Compound	Space group	System	Theory	Remark	Result
CH$_{3}$OH/Ru(10-11) adsorption system	-	-	r²SCAN+rVV10//rev-vdW-DF2	the same calculation in rev-vdW-DF2 missed its lab check on binding energies	Gibbs adsorption energy within the harmonic approximation at 200 °C and 10 Pa 0.20 eV; Gibbs adsorption energy within the harmonic approximation at 300 °C and 10 Pa 0.43 eV; Gibbs adsorption energy within the harmonic approximation at 400 °C and 10 Pa 0.66 eV
polar orthorhombic (Pca21) HfO2 with Sc on 6.25% of the cation sites and compensating vacancies on 1.56% of the O sites	-	stress-free, one quasi-random Hf30Sc2O63 cell, lowest unconstrained path found for polarization reversal in 32 formula units	HSE06 on r²SCAN+rVV10 geometries	not checked against measurements	energy barrier for polarization reversal 63.3 meV per formula unit
monoclinic HfO2	P21/c	interstitial Hf, net spin 0 μB at charge +4 and 1 μB at charge +3	DFT-r2SCAN	-	configuration-coordinate difference ΔQ between the q = +4 and q = +3 equilibrium geometries 1.98 amu^½ Å; largest shift in atomic position between the relaxed +4 and +3 charge states 0.09 angstrom
hydroxylated (101) face of α-cristobalite (SiO$_{2}$) bearing 4.9 Q³ silanols per nm²	-	etch step (*O)3Zr(OH) + HF(g) → (*O)3ZrF + H2O(g) (HF replacing OH; Zr in place of the reacting Si atom), A$_{cell}$ = 1.63 nm²	RPBE//r²SCAN+rVV10	not checked against measurements; a lower adsorbed state, with the proton already passed, may exist	binding energy of the reactant to the surface (negative if bound) -0.51 eV
Ir(CH$_{2}$CHCH$_{2}$)$_{2}$* dissociation to Ir(CH$_{2}$CHCH$_{2}$)(CH$_{2}$CHCH)* + H* at the (211) surface of iridium	-	-	harmonic transition-state theory on r²SCAN+rVV10//rev-vdW-DF2	the same calculation in rev-vdW-DF2 missed its lab check on barriers	log10 of the forward rate constant in s⁻¹ at 200 °C 10.3; log10 of the forward rate constant in s⁻¹ at 300 °C 10.8; log10 of the forward rate constant in s⁻¹ at 400 °C 11.1; log10 of the site-normalized backward rate constant in s⁻¹ at unit coverages, 300 °C 5.5
amorphous In-Zn mixed oxide with a molar In-to-Zn ratio of 1:2	-	O atom (bonded to 3 In and 1 Zn; 3.97 Å from the defect) at interstitial H (charge -1; as H on metal; nearest metals Zn at 1.6 Å, In at 2.3 Å, In at 2.5 Å, Zn at 2.8 Å and In at 3.1 Å)	DFT-r2SCAN	such values missed their lab check; a learned potential made the glass; the structure isn't a minimum in HSE06; usually not the lowest form at this charge; includes a lasting rearrangement of the glass; the sign means little, as η is near 1	C_Q(¹⁷O) 1.76 MHz; electric field gradient asymmetry parameter 0.95
fluorine-modified amorphous InGaZnO$_{4}$ (bare starting surface, 0.9 substitutions/nm², each replacing one O with 2 F)	-	1.16 nm² slab cell	RPBE//r²SCAN+rVV10	one patch of a glass that a learned potential made	ΔE$_{vac}$ vs. the unmodified surface (referenced to the potential deep in the slab) -0.36 eV
Si(100)-p(2×2) (clean, buckled dimers)	-	Ta atom (in C8H24N4Ta; bonded to 4 N, and to Si of the surface) of reacted Ta(NMe2)5 (split into C6H18N3Ta (on Si) and 2 × C2H6N (on Si)), areal coverage of 0.85 per square nanometer	PBEsol ΔSCF on r²SCAN+rVV10 geometries	its lab check passed, but had no case like this; its calibration, in a metal, may not carry over; other products may be lower; less sure, as electrons probably drifted into a level that the hole pulls down; less sure for a transition metal in a compound	Ta 4f7/2 binding energy (referenced to the vacuum level of the adsorbate-free surface, calibrated to one measured line) 29.67 eV
an O vacancy near the interface of amorphous HfO2 on amorphous InGaZnO4	-	0.0 Å into the amorphous HfO2 from interface 1, at a site bonded to 2 Hf + 1 In + 1 Zn	HISS	one site in one model; shallow levels aren't counted; includes a wider rearrangement of the stack; a lower structure may be missing	stable charge q between the valence and conduction band edges of a-InGaZnO$_{4}$ 2 e
gaseous CuH(acac)	-	name: (acetylacetonato)hydridocopper	ωB97X-D3(BJ)	-	ZPE 3.278 eV
native cobalt oxide, modelled as wurtzite CoO(0001) with 5.7 bridging OH/nm²	-	reaction [C5H7O2]* + MoCl5 → Cl* + [C5H7O2]MoCl4* at a full inhibitor layer of acetylacetone (enol) (bound by Hacac + OH* → C5H7O2* + H2O; 2.8 per nm²), in-plane cell area 1.40 nm²	HSE06-D3(BJ)//r²SCAN+rVV10	not checked against measurements	ΔE$_{rxn}$ (separated reactants → adsorbed products) -1.55 eV
clean W(110) surface	-	surface W atom (bonded to 10 W, and to O of the adsorbate; 0.1 Å above the adsorbate-free surface's top heavy atom; one of 2 alike) beside intact adsorbed MeCHO, areal coverage of 0.88 per square nanometer	r²SCAN ΔSCF on r²SCAN+rVV10 geometries	its lab check passed, but had no case like this	Fermi-referenced W 4f7/2 XPS binding energy calibrated to a single measured peak 31.37 eV; W 4f7/2 binding energy shift relative to the substrate peak -0.02 eV; initial-state component of the W 4f7/2 binding energy shift with respect to the substrate line 0.15 eV; ΔBE_final(W 4f7/2) vs. substrate peak -0.17 eV
substitutional Zr on one Al site 2.3 Å below the Al-terminated θ-CuAl$_{2}$(001) surface	-	-	BEEF-vdW on rescaled rev-vdW-DF2 geometries	the same calculation in rev-vdW-DF2 missed its lab check on pure metals	Zr-for-Al substitution energy vs. solid zirconium and aluminum -0.30 eV; energy change on moving the impurity to this site from an equivalent site 4.7 Å below the surface 0.28 eV
bare Mo(110)	-	reaction EtI → C2H5* + I* (EtI = iodoethane), 1.12 nm² cell	RPBE//r²SCAN+rVV10	not checked against measurements	ΔE$_{rxn}$ (separated reactants → adsorbed products) -2.08 eV
amorphous Si$_{3}$N$_{4}$ surface with 4.3 NH$_{2}$ nm⁻² and 4.3 NH nm⁻²	-	butyltrihydroxysilane adsorbed, in-plane cell area 1.16 nm²	HSE06-D3(BJ)//r²SCAN+rVV10	not checked against measurements; one patch of a glass that a learned potential made; the slab has a lower form	non-dissociative adsorption energy (negative if bound) -1.54 eV
surface reaction SiH$_{2}$OCH(CH$_{2}$N(CH$_{3}$)$_{2}$)(CH$_{3}$)(ads) → dmap(ads) + SiH$_{2}$(ads) on Ni/Si-terminated NiSi(111)	-	dmap: 1-dimethylamino-2-propoxide	rev-vdW-DF2	this method missed its lab check	energy barrier for the surface reaction from the adsorbed initial state 0.13 eV
the gas-phase ion-pair formation e⁻ + CoCl(CO)2 → Co(CO)2⁺ + Cl⁻ + e⁻	-	-	ωB97M-V//ωB97X-D3(BJ)	not checked against measurements	0 K thermochemical limit for the reaction 7.02 eV
bixbyite In$_{2}$O$_{3}$	-	N$_{\mathrm{i}}$, charge 0, C1 symmetry, local vibrational mode: the highest of 3, mainly a stretch of O-N	DFT-r2SCAN	its lab check passed, but had no case like this	Δω$_{harm}$ (¹⁴N → ¹⁵N at the defect N) -19.3 cm^-1; change in harmonic vibrational frequency on ¹⁸O labelling of one ¹⁶O lying 1.35 Å from the N of the defect -32.4 cm^-1
gas-phase reaction HF + cyclo[OSiH2OSiH2OSiH2] → HOSiH2OSiH2OSiH2F	-	second reactant: a molecular model of a siloxane ring of three Si; surface modeled: silica	PBE0-D3(BJ)//ωB97X-D3(BJ)	not checked against measurements	enthalpic barrier at 298 K from infinitely separated reactants along the singlet reaction path 59.6 kJ/mol
adlayer of vtms on Cu(111)	-	1.41 nm² cell, vtms: vinyltrimethylsilane, SiC5H12	optB88-vdW//rev-vdW-DF2	not checked against measurements	ΔE$_{ads}$ per adsorbate (mean, 0.7 nm^-2, negative = exothermic) -0.70 eV; ΔE$_{ads}$ per adsorbate (mean, 1.4 nm^-2, negative = exothermic) -0.73 eV; ΔE$_{ads}$ per adsorbate (mean, 2.1 nm^-2, negative = exothermic) -0.76 eV
Ag$_{16}$Ca$_{6}$N	Im-3m	r2SCAN-relaxed structure	r²SCAN with spin–orbit coupling	-	product of bulk resistivity and electron mean free path, ρ₀λ, for constant mean free path 26.9 ×10⁻¹⁶ Ω m²